Relaxed structures from a DFT study of Sc on B's site in Al7BN8 (Cm)

They can include metastable forms and reference structures, such as a clean host or a free molecule. Learned potentials proposed many of the starting structures, and made any amorphous part.

A periodic cell (Al42B5N48Sc), relaxed in r2SCAN with forces of up to 0.11 eV/Å left:
96
Lattice="9.7657 0 0.0055 4.8829 -9.1373 0.0027 -0.0177 0 -10.5579" pbc="T T T"
Al 0.002 -0.001 -10.554
Al 5.003 -6.081 -10.543
N 12.901 -6.094 -10.539
Al 9.886 -3.058 -10.539
N 8.019 -3.046 -10.542
N 3.116 -0.001 -10.51
Al 5.002 0 -10.542
Al 7.37 -7.567 -9.718
N 10.404 -7.588 -9.682
Al 12.262 -7.59 -9.675
Al 2.488 -1.572 -9.72
N 5.521 -1.55 -9.684
Al 7.379 -1.55 -9.678
N 5.484 -7.629 -9.633
Al 2.486 -4.622 -9.645
N 10.369 -4.598 -9.623
N 5.486 -4.541 -9.626
Al 7.369 -4.519 -9.642
N 10.367 -1.509 -9.63
N 8.044 -7.389 -7.997
N 3.161 -1.751 -7.998
Al 4.865 -7.585 -7.868
Al 9.905 -7.54 -7.907
Al 4.938 -4.592 -7.853
Al 5.021 -1.599 -7.91
Al 9.747 -1.553 -7.865
N 12.724 -7.494 -7.806
N 3.029 -4.774 -7.797
Al 9.822 -4.548 -7.85
N 7.913 -4.367 -7.794
N 7.839 -1.645 -7.809
N 5.538 -6.104 -6.999
N 10.599 -6.062 -6.994
B 12.212 -6.093 -7
Al 7.381 -5.987 -6.999
Al 2.496 -3.152 -7.002
N 5.715 -3.076 -6.997
B 7.329 -3.048 -7.003
N 10.419 -3.034 -6.995
N 0.539 0 -7.018
Sc 2.628 0 -7.024
N 5.405 -0.001 -6.991
Al 7.328 -0.001 -6.974
N 12.759 -6.098 -5.394
N 7.876 -3.041 -5.397
Al 4.886 -6.099 -5.277
N 8.004 -6.101 -5.257
Al 9.888 -6.087 -5.25
Al 5.005 -3.053 -5.253
N 3.121 -3.039 -5.26
Al 9.768 -3.039 -5.273
Al 0.043 0 -5.23
Al 4.94 -0.001 -5.166
N 7.936 -0.001 -5.232
N 3.084 -0.002 -5.013
Al 2.499 -4.55 -4.374
N 5.501 -4.601 -4.362
Al 7.382 -4.589 -4.372
N 10.383 -4.537 -4.359
N 5.486 -7.595 -4.344
Al 7.374 -7.551 -4.265
N 10.405 -7.601 -4.327
Al 12.266 -7.625 -4.34
Al 2.491 -1.59 -4.267
N 5.522 -1.537 -4.329
Al 7.383 -1.514 -4.343
N 10.369 -1.541 -4.342
Al 4.955 -7.625 -2.563
Al 9.845 -7.588 -2.559
Al 4.962 -4.564 -2.585
Al 9.844 -4.574 -2.583
Al 4.962 -1.551 -2.562
Al 9.84 -1.514 -2.56
N 12.811 -7.745 -2.504
N 7.928 -7.451 -2.458
N 7.929 -4.682 -2.539
N 3.048 -4.459 -2.542
N 3.045 -1.691 -2.461
N 7.93 -1.396 -2.506
N 5.712 -6.086 -1.738
B 7.357 -6.069 -1.711
N 10.44 -6.075 -1.713
Al 12.277 -6.089 -1.703
B 2.473 -3.073 -1.713
N 5.557 -3.062 -1.715
Al 7.394 -3.051 -1.705
N 10.595 -3.051 -1.734
N 0.677 0 -1.713
Al 2.516 -0.002 -1.696
N 5.706 0 -1.742
B 7.348 -0.002 -1.719
N 7.871 -6.042 -0.163
N 2.988 -3.099 -0.164
N 7.892 -0.002 -0.13
Al 9.771 -6.082 -0.005
Al 4.888 -3.057 -0.007

A periodic cell (Al42B5N48Sc, charge +2), relaxed in r2SCAN:
96
Lattice="9.7657 0 0.0055 4.8829 -9.1373 0.0027 -0.0177 0 -10.5579" pbc="T T T"
Al 0.014 -0.001 -10.552
Al 5.002 -6.082 -10.541
N 12.896 -6.093 -10.54
Al 9.885 -3.056 -10.538
N 8.014 -3.045 -10.543
N 3.113 0 -10.513
Al 5.002 -0.001 -10.542
Al 7.372 -7.566 -9.72
N 10.405 -7.591 -9.684
Al 12.268 -7.587 -9.671
Al 2.49 -1.567 -9.722
N 5.521 -1.549 -9.689
Al 7.383 -1.549 -9.676
N 5.482 -7.628 -9.638
Al 2.486 -4.619 -9.643
N 10.364 -4.595 -9.624
N 5.484 -4.544 -9.629
Al 7.371 -4.515 -9.639
N 10.367 -1.511 -9.635
N 8.047 -7.379 -8.004
N 3.164 -1.76 -8.008
Al 4.868 -7.588 -7.871
Al 9.914 -7.541 -7.907
Al 4.945 -4.588 -7.853
Al 5.027 -1.599 -7.912
Al 9.754 -1.553 -7.868
N 12.723 -7.5 -7.811
N 3.023 -4.784 -7.794
Al 9.824 -4.551 -7.85
N 7.905 -4.359 -7.792
N 7.839 -1.648 -7.81
Sc 7.517 -9.135 -7.02
N 5.53 -6.103 -7
N 10.598 -6.062 -6.994
B 12.218 -6.081 -6.998
Al 7.38 -5.984 -7
Al 2.498 -3.149 -7.002
N 5.714 -3.077 -7.001
B 7.337 -3.04 -7.01
N 10.415 -3.039 -6.998
N 0.54 -0.002 -7.02
N 5.4 -0.003 -6.994
Al 7.332 -0.001 -6.975
N 12.751 -6.098 -5.403
N 7.87 -3.041 -5.402
Al 4.891 -6.098 -5.275
N 7.997 -6.099 -5.26
Al 9.886 -6.087 -5.253
Al 5.005 -3.05 -5.258
N 3.117 -3.039 -5.263
Al 9.773 -3.038 -5.274
Al 0.046 0 -5.236
Al 4.947 0 -5.172
N 7.932 -0.001 -5.233
N 3.081 0.001 -5.005
N 5.496 -4.597 -4.366
Al 7.384 -4.588 -4.374
Al 2.502 -4.544 -4.376
N 10.38 -4.541 -4.363
N 5.478 -7.597 -4.346
N 10.399 -7.6 -4.328
Al 12.267 -7.627 -4.343
Al 7.372 -7.544 -4.265
Al 2.49 -1.591 -4.269
N 5.519 -1.539 -4.332
Al 7.387 -1.508 -4.343
N 10.363 -1.541 -4.344
Al 4.964 -7.62 -2.565
Al 9.853 -7.591 -2.56
Al 4.968 -4.567 -2.59
Al 9.855 -4.569 -2.585
Al 4.974 -1.545 -2.563
Al 9.844 -1.517 -2.564
N 12.804 -7.75 -2.502
N 7.921 -7.44 -2.456
N 7.923 -4.684 -2.538
N 3.043 -4.461 -2.546
N 3.04 -1.699 -2.457
N 7.924 -1.393 -2.507
Al 7.406 -9.132 -1.691
B 12.251 -9.13 -1.709
N 5.704 -6.085 -1.737
B 7.378 -6.064 -1.706
N 10.434 -6.077 -1.715
Al 12.282 -6.085 -1.7
B 2.49 -3.054 -1.706
N 5.552 -3.065 -1.719
N 10.589 -3.052 -1.734
Al 7.399 -3.044 -1.703
N 0.674 -0.002 -1.72
N 5.703 0 -1.744
N 7.868 -6.037 -0.172
N 2.986 -3.101 -0.175
N 7.89 -0.001 -0.142
Al 9.778 -6.081 0.001
Al 4.896 -3.057 -0.003

A periodic cell (Al42B5N48Sc, charge -2), relaxed in r2SCAN with forces of up to 0.30 eV/Å left:
96
Lattice="9.7657 0 0.0055 4.8829 -9.1373 0.0027 -0.0177 0 -10.5579" pbc="T T T"
Al 9.868 -9.121 -10.535
Al 4.987 -6.096 -10.54
N 12.885 -6.082 -10.523
N 3.1 -0.009 -10.491
Al 7.365 -7.585 -9.676
N 10.393 -7.576 -9.662
Al 7.377 -4.52 -9.708
Al 2.491 -1.581 -9.709
N 5.519 -1.543 -9.705
Al 7.383 -1.547 -9.745
N 5.477 -7.637 -9.616
Al 12.252 -7.572 -9.646
Al 2.493 -4.604 -9.638
N 10.379 -4.587 -9.622
N 5.489 -4.548 -9.648
N 10.372 -1.514 -9.625
N 3.16 -1.75 -7.988
Al 4.866 -7.584 -7.853
Al 9.901 -7.544 -7.888
N 8.04 -7.41 -7.95
Al 4.946 -4.59 -7.871
N 7.916 -4.386 -7.872
Al 5.024 -1.596 -7.929
N 7.841 -1.629 -7.886
Al 9.743 -1.565 -7.861
N 12.725 -7.49 -7.781
N 3.035 -4.77 -7.79
Al 9.822 -4.539 -7.85
B 7.338 -3.049 -7.084
N 5.545 -6.095 -7
N 10.602 -6.062 -6.99
B 12.225 -6.097 -6.987
Al 7.393 -5.963 -6.98
Al 2.493 -3.151 -6.98
N 5.7 -3.076 -7.043
N 10.415 -3.038 -6.968
N 0.533 -0.002 -7.019
Sc 2.621 -0.013 -6.991
N 5.421 -0.01 -6.99
Al 7.348 -0.031 -6.959
N 7.851 -3.035 -5.616
N 12.782 -6.103 -5.39
Al 4.917 -6.085 -5.264
N 3.15 -3.033 -5.254
Al 5.05 -3.049 -5.262
N 8.012 -6.052 -5.23
Al 9.892 -6.082 -5.24
Al 9.71 -3.036 -5.208
Al 0.042 -0.001 -5.224
Al 4.978 -0.011 -5.152
N 7.938 -0.044 -5.204
N 8 -9.124 -5.002
N 5.535 -4.591 -4.364
N 10.421 -4.555 -4.367
Al 2.522 -4.547 -4.361
N 10.41 -1.515 -4.358
N 5.495 -7.596 -4.341
N 10.415 -7.598 -4.321
Al 12.279 -7.641 -4.327
Al 7.461 -4.447 -4.287
Al 7.463 -1.653 -4.259
Al 2.515 -1.58 -4.254
N 5.558 -1.543 -4.327
Al 7.389 -7.526 -4.249
Al 4.945 -7.648 -2.555
Al 5.014 -4.575 -2.583
Al 9.752 -4.499 -2.614
Al 9.748 -1.586 -2.597
Al 5.015 -1.537 -2.557
N 12.807 -7.666 -2.495
Al 9.835 -7.561 -2.549
N 3.086 -4.442 -2.533
N 3.083 -1.695 -2.451
N 7.925 -7.521 -2.44
N 7.873 -4.904 -2.436
N 7.877 -1.175 -2.402
Al 7.489 -3.05 -1.91
N 10.563 -9.087 -1.716
B 12.23 -9.057 -1.686
N 5.688 -6.134 -1.714
B 7.356 -6.148 -1.68
N 10.424 -6.027 -1.723
Al 12.264 -6.041 -1.701
B 2.504 -3.068 -1.713
N 5.608 -3.062 -1.734
N 10.65 -3.051 -1.716
N 0.661 -0.045 -1.726
Al 2.502 -0.04 -1.692
N 3.021 -3.094 -0.153
N 12.774 -9.085 -0.086
N 7.871 -6.093 -0.118
N 8.043 -3.045 -0.068
Al 9.769 -6.072 -0.01
Al 4.924 -3.057 -0.04
Al 9.904 -3.054 0.001
Al 0.018 -0.006 -0.004

A periodic cell (Al42B5N48Sc, charge -4), relaxed in r2SCAN with forces of up to 0.33 eV/Å left:
96
Lattice="9.7657 0 0.0055 4.8829 -9.1373 0.0027 -0.0177 0 -10.5579" pbc="T T T"
Al 4.973 -6.096 -10.55
Al 9.855 -3.042 -10.547
N 3.076 0 -10.466
Al 4.96 0 -10.535
Al 7.355 -7.574 -9.661
N 10.379 -7.585 -9.678
Al 12.245 -7.579 -9.706
Al 2.484 -4.601 -9.699
Al 7.366 -4.536 -9.695
Al 2.473 -1.563 -9.664
N 5.496 -1.552 -9.682
Al 7.361 -1.56 -9.709
N 5.471 -7.629 -9.608
N 5.484 -4.557 -9.639
N 10.367 -4.581 -9.637
N 10.355 -1.507 -9.608
Al 9.888 -7.546 -7.899
N 12.711 -7.505 -7.859
N 8.022 -7.415 -7.933
N 3.019 -4.749 -7.87
Al 4.928 -4.601 -7.863
Al 9.812 -4.537 -7.861
N 7.904 -4.389 -7.866
N 3.14 -1.725 -7.936
Al 5.006 -1.591 -7.904
N 7.828 -1.631 -7.863
Al 4.844 -7.571 -7.846
Al 9.728 -1.565 -7.845
B 12.217 -6.098 -7.074
B 7.334 -3.042 -7.078
N 5.529 -6.095 -6.964
N 10.571 -6.058 -7.038
Al 7.377 -5.96 -6.95
Al 2.493 -3.178 -6.954
N 5.689 -3.078 -7.041
N 10.411 -3.041 -6.965
N 0.506 0.001 -7.01
N 5.429 0 -6.987
Sc 2.596 0 -6.945
Al 7.356 -0.001 -6.942
N 12.74 -6.111 -5.623
N 7.859 -3.026 -5.629
Al 5.05 -3.057 -5.25
Al 4.833 -6.084 -5.18
N 8.038 -6.05 -5.22
Al 9.932 -6.081 -5.249
N 3.156 -3.087 -5.225
Al 9.717 -3.054 -5.183
Al 0.028 0 -5.208
N 7.93 -0.002 -5.17
Al 5.016 0.001 -5.135
N 3.148 -0.001 -4.981
N 5.536 -7.623 -4.356
N 5.578 -4.571 -4.368
N 10.46 -4.566 -4.366
N 10.418 -1.517 -4.356
N 10.441 -7.589 -4.313
Al 2.603 -4.704 -4.273
Al 7.484 -4.431 -4.267
N 5.559 -1.548 -4.316
Al 7.411 -7.526 -4.233
Al 12.348 -7.491 -4.248
Al 7.466 -1.651 -4.249
Al 2.526 -1.613 -4.237
Al 4.86 -7.578 -2.589
Al 4.907 -4.638 -2.62
Al 9.791 -4.503 -2.616
Al 9.746 -1.556 -2.586
Al 9.874 -7.577 -2.542
Al 4.989 -1.564 -2.546
N 12.743 -7.87 -2.369
N 7.95 -7.508 -2.424
N 7.906 -4.899 -2.411
N 3.021 -4.241 -2.415
N 3.062 -1.63 -2.428
N 7.868 -1.269 -2.369
Al 12.339 -6.048 -1.884
Al 7.455 -3.092 -1.889
N 5.521 -9.136 -1.725
N 5.722 -6.135 -1.693
B 7.367 -6.142 -1.669
N 10.458 -6.032 -1.735
N 5.575 -3.107 -1.738
B 2.484 -2.997 -1.675
N 10.602 -3.002 -1.692
Al 2.48 0.001 -1.681
N 5.652 -0.003 -1.7
B 7.345 -0.001 -1.656
N 7.887 -6.095 -0.1
N 3.004 -3.043 -0.105
Al 4.883 -9.136 0.001
Al 9.787 -6.071 -0.035
N 12.895 -6.083 -0.033
Al 4.905 -3.067 -0.038
N 8.012 -3.055 -0.037
N 7.88 -0.001 -0.049

A periodic cell (Al42B5N48Sc, charge -3, atomic moments summing to 0.4 μB), relaxed in r2SCAN with forces of up to 0.30 eV/Å left:
96
Lattice="9.7657 0 0.0055 4.8829 -9.1373 0.0027 -0.0177 0 -10.5579" pbc="T T T"
Al 9.853 -9.131 -10.531
Al 4.977 -6.097 -10.54
Al 9.867 -3.047 -10.548
N 3.085 -0.004 -10.474
Al 7.358 -7.577 -9.667
N 10.382 -7.582 -9.667
Al 12.245 -7.578 -9.673
Al 2.485 -4.603 -9.664
Al 7.369 -4.53 -9.698
Al 2.479 -1.573 -9.683
Al 7.369 -1.553 -9.724
N 5.504 -1.549 -9.69
N 5.472 -7.634 -9.608
N 5.484 -4.553 -9.639
N 10.37 -4.584 -9.626
N 10.361 -1.509 -9.614
N 3.147 -1.737 -7.957
Al 9.891 -7.545 -7.89
N 8.026 -7.411 -7.939
Al 4.933 -4.596 -7.862
Al 9.813 -4.538 -7.852
N 7.906 -4.386 -7.865
Al 5.012 -1.594 -7.912
N 7.832 -1.631 -7.871
Al 9.731 -1.566 -7.851
Al 4.851 -7.577 -7.845
N 12.715 -7.501 -7.822
N 3.023 -4.761 -7.829
B 7.335 -3.046 -7.075
N 5.533 -6.096 -6.974
N 10.582 -6.06 -7.013
B 12.217 -6.098 -7.028
Al 7.381 -5.96 -6.962
Al 2.493 -3.166 -6.965
N 5.694 -3.078 -7.039
N 10.413 -3.039 -6.965
N 0.515 -0.002 -7.012
Sc 2.607 -0.006 -6.965
N 5.423 -0.005 -6.986
Al 7.348 -0.017 -6.948
N 7.856 -3.031 -5.616
N 12.756 -6.108 -5.525
Al 5.047 -3.05 -5.255
Al 4.872 -6.084 -5.214
N 8.024 -6.053 -5.223
Al 9.91 -6.082 -5.242
N 3.149 -3.063 -5.235
Al 9.716 -3.048 -5.194
Al 0.03 -0.002 -5.214
N 7.93 -0.02 -5.184
Al 4.995 -0.004 -5.142
N 8.012 -9.132 -4.983
N 5.554 -4.575 -4.365
N 10.443 -4.563 -4.361
N 10.409 -1.517 -4.354
N 5.514 -7.614 -4.347
N 10.429 -7.593 -4.313
Al 12.314 -7.568 -4.29
Al 2.566 -4.627 -4.314
Al 7.47 -4.442 -4.276
Al 7.458 -1.65 -4.254
N 5.553 -1.545 -4.317
Al 7.398 -7.525 -4.237
Al 2.517 -1.599 -4.241
Al 4.901 -7.61 -2.569
Al 4.954 -4.611 -2.601
Al 9.77 -4.504 -2.61
Al 9.745 -1.568 -2.587
Al 9.85 -7.572 -2.543
N 3.046 -4.327 -2.457
Al 4.997 -1.551 -2.547
N 12.769 -7.785 -2.421
N 7.935 -7.513 -2.427
N 7.887 -4.897 -2.421
N 3.068 -1.661 -2.434
N 7.869 -1.228 -2.386
Al 7.465 -3.071 -1.891
Al 12.299 -6.046 -1.784
N 10.547 -9.115 -1.704
B 12.227 -9.099 -1.669
N 5.703 -6.134 -1.697
B 7.362 -6.143 -1.672
N 10.441 -6.033 -1.726
N 5.584 -3.089 -1.735
B 2.489 -3.034 -1.69
N 10.617 -3.025 -1.7
N 0.647 -0.017 -1.724
Al 2.49 -0.02 -1.682
N 12.765 -9.113 -0.064
N 7.879 -6.093 -0.109
N 3.008 -3.068 -0.125
Al 9.777 -6.072 -0.019
N 12.895 -6.084 0.003
Al 4.91 -3.064 -0.036
N 8.024 -3.05 -0.046
Al 0.005 -0.002 0

A periodic cell (Al42B5N48Sc, charge -1, atomic moments summing to 0.4 μB), relaxed in r2SCAN with forces of up to 0.19 eV/Å left:
96
Lattice="9.7657 0 0.0055 4.8829 -9.1373 0.0027 -0.0177 0 -10.5579" pbc="T T T"
Al 9.88 -9.128 -10.537
Al 4.998 -6.088 -10.541
N 12.896 -6.087 -10.529
Al 9.89 -3.055 -10.544
N 3.111 -0.005 -10.499
Al 7.371 -7.575 -9.697
N 10.4 -7.58 -9.67
Al 12.259 -7.58 -9.659
Al 7.376 -4.518 -9.677
Al 2.494 -1.577 -9.714
N 5.524 -1.545 -9.694
Al 7.384 -1.546 -9.712
N 5.484 -7.632 -9.624
Al 2.493 -4.611 -9.64
N 10.377 -4.592 -9.62
N 5.491 -4.544 -9.637
N 10.373 -1.511 -9.626
N 8.044 -7.399 -7.973
N 3.164 -1.752 -7.993
Al 4.867 -7.585 -7.861
Al 9.905 -7.542 -7.895
Al 4.944 -4.59 -7.863
Al 5.027 -1.597 -7.918
Al 9.747 -1.558 -7.862
N 12.727 -7.491 -7.792
N 3.033 -4.772 -7.791
Al 9.823 -4.541 -7.848
N 7.915 -4.376 -7.835
N 7.843 -1.637 -7.849
N 5.543 -6.099 -6.999
N 10.602 -6.061 -6.992
B 12.22 -6.095 -6.994
Al 7.388 -5.975 -6.991
Al 2.498 -3.151 -6.989
N 5.71 -3.078 -7.02
B 7.336 -3.049 -7.042
N 10.42 -3.035 -6.979
N 0.538 -0.001 -7.017
Sc 2.629 -0.007 -7.006
N 5.42 -0.005 -6.991
Al 7.344 -0.016 -6.965
N 7.865 -3.04 -5.519
N 12.774 -6.099 -5.39
Al 4.904 -6.091 -5.269
N 3.139 -3.037 -5.254
Al 5.03 -3.049 -5.257
Al 4.928 -9.136 -5.224
N 8.008 -6.076 -5.244
Al 9.891 -6.086 -5.246
Al 9.743 -3.037 -5.239
Al 4.965 -0.006 -5.159
N 7.94 -0.022 -5.215
N 7.988 -9.132 -5.003
N 5.523 -4.594 -4.363
Al 2.512 -4.549 -4.365
N 10.404 -4.549 -4.365
N 10.393 -1.525 -4.351
N 5.494 -7.595 -4.341
N 10.412 -7.599 -4.323
Al 12.274 -7.632 -4.334
Al 7.385 -7.539 -4.255
Al 7.425 -4.523 -4.331
Al 2.507 -1.585 -4.258
Al 7.429 -1.581 -4.301
N 5.546 -1.54 -4.327
Al 4.953 -7.637 -2.557
Al 9.841 -7.572 -2.554
Al 4.992 -4.569 -2.583
Al 9.801 -4.532 -2.599
Al 9.796 -1.552 -2.579
Al 4.992 -1.541 -2.558
N 12.811 -7.701 -2.499
N 7.901 -4.811 -2.478
N 3.072 -4.45 -2.536
N 3.068 -1.695 -2.454
N 7.928 -7.488 -2.446
N 7.903 -1.262 -2.444
Al 7.45 -3.047 -1.81
N 10.577 -9.107 -1.727
B 12.234 -9.094 -1.701
N 5.7 -6.111 -1.725
B 7.36 -6.108 -1.696
Al 12.273 -6.063 -1.7
N 10.434 -6.047 -1.718
B 2.493 -3.069 -1.711
N 5.589 -3.06 -1.727
N 10.627 -3.05 -1.719
N 0.672 -0.025 -1.72
Al 2.512 -0.022 -1.693
N 3.011 -3.096 -0.158
N 12.778 -9.108 -0.104
N 7.874 -6.067 -0.139
Al 9.773 -6.075 -0.007
Al 4.913 -3.056 -0.024
N 8.042 -3.043 -0.03
Al 0.021 -0.003 0.001

A periodic cell (Al105B14N120Sc), relaxed in r2SCAN:
240
Lattice="9.7746 -9.1373 5.2844 -9.7746 -9.1373 -5.2844 4.8652 -9.1373 -10.5552" pbc="T T T"
N -1.738 -20.039 -13.282
N -1.738 -16.512 -13.282
Al -4.898 -16.705 -13.152
Al 0.046 -22.879 -13.128
Al 0.046 -13.671 -13.128
N 0.83 -21.358 -12.273
Sc -2.271 -18.275 -12.303
N 0.502 -18.275 -12.268
N -4.247 -15.22 -12.274
N 0.83 -15.192 -12.273
Al -2.403 -15.11 -12.273
N 2.975 -21.33 -10.669
N 2.975 -15.219 -10.669
N -1.924 -12.177 -10.672
Al -4.91 -15.23 -10.556
N 3.114 -24.365 -10.529
Al 0.111 -21.324 -10.524
Al 4.867 -21.325 -10.547
N 3.083 -18.275 -10.535
N -1.774 -15.236 -10.533
Al 0.111 -15.226 -10.524
Al 4.867 -15.225 -10.547
Al -0.029 -12.178 -10.55
N 3.114 -12.184 -10.528
Al 4.865 -9.138 -10.544
Al 0.034 -18.275 -10.44
N -1.822 -18.274 -10.281
N 5.484 -25.905 -9.634
Al 2.473 -22.877 -9.637
N 5.486 -22.82 -9.628
N 0.631 -19.804 -9.603
Al 2.498 -19.782 -9.627
N 5.466 -19.818 -9.629
Al 2.498 -16.767 -9.627
N -4.297 -16.725 -9.625
N 0.632 -16.745 -9.603
N 5.467 -16.731 -9.629
N -4.283 -13.734 -9.64
Al -2.403 -13.73 -9.636
N 0.591 -13.675 -9.629
Al 2.473 -13.673 -9.637
N 5.486 -13.73 -9.628
N 0.586 -10.683 -9.634
Al 2.459 -10.696 -9.647
N 5.484 -10.645 -9.633
Al -2.412 -16.68 -9.534
Al 4.934 -22.844 -7.853
Al -4.822 -13.7 -7.862
Al 4.933 -13.706 -7.853
Al -4.82 -10.672 -7.863
Al 4.876 -10.707 -7.868
Al 0.063 -10.647 -7.852
N 3.02 -22.963 -7.797
N 7.903 -22.626 -7.786
N 7.904 -19.902 -7.794
Al 0.063 -19.822 -7.831
Al 4.94 -19.782 -7.844
Al 9.821 -19.801 -7.846
N 3.028 -19.672 -7.786
N 3.028 -16.879 -7.786
Al 4.941 -16.768 -7.844
Al 0.063 -16.729 -7.831
Al 9.821 -16.75 -7.846
N 7.904 -16.648 -7.793
N 7.903 -13.923 -7.786
N -1.856 -13.829 -7.793
Al 0.057 -13.717 -7.849
N 3.02 -13.587 -7.796
N -6.737 -10.786 -7.809
N 2.982 -10.815 -7.804
N -1.855 -10.534 -7.798
N 2.982 -7.46 -7.804
N -1.858 -16.587 -7.724
N 0.649 -21.331 -6.974
Al 2.488 -21.321 -6.971
N 5.687 -21.312 -7.01
B 7.33 -21.298 -7.008
N 10.416 -21.306 -6.979
N 0.804 -18.276 -7.005
B 2.442 -18.275 -6.988
N 5.528 -18.275 -6.982
Al 7.365 -18.275 -6.968
N 10.579 -18.275 -7
B 7.33 -15.251 -7.008
N -4.078 -15.228 -7.005
B -2.435 -15.234 -6.966
N 0.649 -15.22 -6.974
Al 2.488 -15.229 -6.971
N 5.687 -15.238 -7.01
N 10.416 -15.244 -6.979
Al 7.371 -12.303 -6.989
B -7.315 -12.211 -7.014
N -4.23 -12.187 -7.008
Al -2.391 -12.184 -6.983
N 0.799 -12.186 -7.007
B 2.423 -12.179 -7.001
N 5.528 -12.192 -6.99
N -4.07 -9.137 -7.024
B -2.433 -9.137 -7.006
N 0.662 -9.138 -6.994
Al 2.509 -9.138 -6.976
N 5.413 -9.137 -7.013
N -6.788 -12.225 -5.471
N 2.967 -18.275 -5.395
N 12.737 -18.275 -5.379
N -1.918 -15.219 -5.369
N 7.85 -15.236 -5.387
N 2.962 -12.176 -5.397
N -1.889 -9.137 -5.415
N 2.962 -6.098 -5.397
Al 5.006 -21.319 -5.251
Al 4.868 -18.275 -5.269
Al -0.017 -15.225 -5.261
Al 5.006 -15.23 -5.251
Al 9.746 -15.234 -5.266
Al -4.886 -12.188 -5.295
N -1.754 -12.192 -5.257
Al 0.116 -12.19 -5.252
Al 4.864 -12.181 -5.271
Al -4.746 -9.138 -5.265
Al 0.002 -9.137 -5.281
Al 0.116 -6.085 -5.253
N 3.129 -21.323 -5.25
Al 0.119 -18.275 -5.242
N 8.004 -18.275 -5.245
Al 9.877 -18.275 -5.248
N 3.129 -15.226 -5.25
N 8 -12.176 -5.248
N -6.638 -9.138 -5.247
N 3.065 -9.137 -5.219
Al 4.926 -9.137 -5.215
Al -7.272 -10.706 -4.457
Al -7.272 -7.569 -4.457
N 0.607 -19.825 -4.35
Al 2.489 -19.831 -4.363
N 5.49 -19.772 -4.354
Al 7.369 -19.764 -4.356
Al -2.397 -16.782 -4.35
N 5.489 -16.778 -4.354
Al 7.369 -16.785 -4.356
N 0.607 -16.725 -4.35
Al 2.488 -16.718 -4.363
Al 12.234 -16.716 -4.363
N -4.29 -13.679 -4.351
Al -2.403 -13.667 -4.354
N 0.608 -13.73 -4.351
Al 2.487 -13.733 -4.37
N 5.49 -13.677 -4.356
Al 7.371 -13.682 -4.353
N -4.229 -10.689 -4.4
Al -2.364 -10.686 -4.389
N -4.229 -7.586 -4.401
Al -2.365 -7.589 -4.389
N 0.608 -4.545 -4.35
Al 2.486 -4.541 -4.37
N 10.361 -16.73 -4.35
N 10.366 -13.737 -4.345
N 5.477 -10.687 -4.34
Al 7.362 -10.732 -4.25
N 0.581 -10.641 -4.345
Al 2.459 -10.636 -4.347
N 0.581 -7.634 -4.345
Al 2.459 -7.638 -4.347
Al 0.074 -16.763 -2.572
Al 9.838 -16.765 -2.567
Al 4.954 -16.739 -2.579
Al 0.07 -13.692 -2.577
Al 4.952 -13.71 -2.578
Al 9.83 -13.696 -2.565
Al -4.739 -10.743 -2.633
Al 0.045 -10.667 -2.567
Al 4.936 -10.649 -2.56
Al 0.045 -7.608 -2.567
Al 4.937 -7.624 -2.56
Al -4.74 -7.532 -2.633
Al 0.069 -4.583 -2.577
N -1.844 -16.879 -2.51
N 7.92 -16.878 -2.513
N 3.037 -16.626 -2.524
N 3.033 -13.813 -2.535
N -1.845 -13.582 -2.514
N 7.918 -13.582 -2.509
N -1.882 -10.775 -2.515
N 3.023 -10.531 -2.511
N 3.023 -7.742 -2.511
N -1.882 -7.5 -2.515
N -1.845 -4.692 -2.513
N 3.033 -4.461 -2.535
N 7.916 -10.825 -2.44
N 0.662 -18.275 -1.706
Al 2.504 -18.275 -1.707
Al -2.384 -15.233 -1.7
N 0.818 -15.222 -1.738
B 2.459 -15.201 -1.729
N 5.544 -15.224 -1.724
Al 7.383 -15.228 -1.699
N 10.574 -15.226 -1.723
B 12.198 -15.233 -1.717
B -2.429 -12.213 -1.7
N 0.648 -12.178 -1.711
Al 2.49 -12.177 -1.702
N 5.696 -12.182 -1.72
B 7.339 -12.177 -1.682
Al -2.448 -9.137 -1.699
N 0.807 -9.137 -1.729
B 2.442 -9.137 -1.71
N 5.538 -9.137 -1.705
Al 7.38 -9.137 -1.672
B -2.429 -6.062 -1.701
N 0.648 -6.097 -1.711
Al 2.49 -6.097 -1.701
N 0.818 -3.053 -1.738
Al -2.385 -3.042 -1.699
N 2.986 -15.187 -0.187
N 7.856 -12.193 -0.085
N 2.973 -9.137 -0.116
Al 0.123 -15.221 0.019
Al 4.888 -15.224 -0.01
N 8.02 -15.22 0.027
N 3.128 -12.17 0.025
Al 5.006 -12.179 0.032
Al 9.757 -12.188 0.024
Al 0.108 -9.137 0.022
Al 4.875 -9.137 0.012
N 3.128 -6.104 0.025
Al 5.006 -6.096 0.032
Al 0.122 -3.054 0.019
N 8.017 -9.137 0.05
Al 2.501 -13.661 0.912
N 5.484 -13.733 0.934
Al 7.372 -13.745 0.93
Al 2.487 -10.683 0.919
N 5.495 -10.633 0.933
Al 7.377 -10.63 0.934
Al 2.487 -7.591 0.919
N 5.496 -7.641 0.933
Al 2.501 -4.614 0.912
Al 9.848 -10.65 2.713
N 7.93 -10.533 2.775
B 7.345 -9.138 3.574
